Q: What does r2SCAN+U give for Ca₂YFe₃O₉ [P2₁/c]?
A: The formation energy is -2.45 eV/atom.

Q: What does r2SCAN+D4 give for Bi₂S₅ [C2]?
A: The volume is 27.1 Å³/atom.

Q: What does r2SCAN, with independent particles give for NbTc₂N₂ [R3̄m]?
A: The film's extinction coefficient k at 365 nm is 3.14 and the film's refractive index n at 365 nm is 2.75.

Task: estimate the r2SCAN+U result for Ti₂O₂Te [P4₂/nmc].
Answer: volume 17.0 Å³/atom

Q: What does r2SCAN give for LaTaO4 [Pca21]?
A: The shear modulus is 68.3 GPa and the Young's modulus is 177 GPa.

Q: What does HSE06+D3 give for GaSbI6 [R-3]?
A: The calculated band gap is 2.62 eV.

Q: What does r2SCAN+U give for Lu₄HfTi₃O₁₄ [Cc]?
A: The shear modulus is 84.6 GPa and the Young's modulus is 216 GPa.

Task: estimate the r2SCAN result for Na₈CaPd [Cmcm].
Answer: mean ε2 of the transitions between bands from 800 to 2500 nm 7.5, mean absorption of a small sphere in water from 700 to 1350 nm 2.7 μm² per μm³ and mean absorption of a small sphere in water from 400 to 700 nm 115.0 μm² per μm³

Q: What does r2SCAN+rVV10 give for La₃Sb₂Te₃ [I4/mmm]?
A: The bulk modulus is 51 GPa.

Task: estimate the r2SCAN result for ZnAl₃SiN₅ [Cm].
Answer: volume 10.4 Å³/atom

Q: What does r2SCAN+U give for PbCu₂WO₆ [Pbca]?
A: The gain of a spin spiral over the lowest collinear order is 0.0 meV per magnetic atom, the twist of the spin spiral is 0 ° per nm and the angle from collinear of the spiral's nearest spins that turn is 0.00 °.

Q: What does r2SCAN+rVV10 give for CaHgO2 [R-3m]?
A: The density is 6.68 g/cm³, the energy above competing phases is -92 meV/atom and the cohesive energy is 4.11 eV/atom.